Computed values

GaSnBiTe (#160); r2SCAN+rVV10; ⟨q_Bader⟩(Ga) 0.50 e; ⟨q_Bader⟩(Sn) 0.12 e; ⟨q_Bader⟩(Bi) -0.09 e; ⟨q_Bader⟩(Te) -0.53 e